{"compound": "iron monosilicide (FeSi)", "space_group": "Fm-3m", "observed": "FeSi (cubic, P213): formation enthalpy = -80.4 kJ/mol, or -0.417 eV/atom", "method": "LAK", "remark": "not the ground state; doubtful: it includes the strain energy of another functional's geometry", "formation energy [eV/atom]": 0.70}
{"compound": "CGeSi2", "space_group": "P-4m2", "method": "PBE", "formation energy [eV/atom]": 0.30}
{"compound": "Cu2Pb", "space_group": "I4/mmm", "method": "PET-OMat-S (machine-learned potential)", "formation energy [eV/atom]": 0.24}
{"compound": "C3GeSi3Sn", "space_group": "P3m1", "method": "r2SCAN+rVV10", "formation energy [eV/atom]": -0.03}
{"compound": "Sb2Sc2Se3Te3", "space_group": "R3m", "method": "LDA", "formation energy [eV/atom]": -0.86}
{"compound": "F3Hf2N3Pb2", "space_group": "Pmmm", "method": "r2SCAN", "formation energy [eV/atom]": -1.74}
{"compound": "CdLi2Se4Si", "space_group": "I-4", "method": "r2SCAN", "formation energy [eV/atom]": -0.97}
{"compound": "Al2InO6Sc", "space_group": "R32", "system": "R32 order with 100% unlike pairs", "method": "r2SCAN", "remark": "doubtful: it includes the strain energy of another functional's geometry", "formation energy [eV/atom]": -3.02}
{"compound": "LaGaO3", "space_group": "Pm-3m", "method": "r2SCAN", "remark": "doubtful: it includes the strain energy of another functional's geometry", "formation energy [eV/atom]": -2.97}
{"compound": "Ag2CeIn3Rh", "space_group": "P-4m2", "method": "PBEsol", "formation energy [eV/atom]": -0.18}
{"compound": "In3AlAs4", "space_group": "R3m", "method": "PBE", "formation energy [eV/atom]": -0.28}
{"compound": "Hf3SnO8", "space_group": "P-4m2", "method": "PBEsol", "formation energy [eV/atom]": -3.10}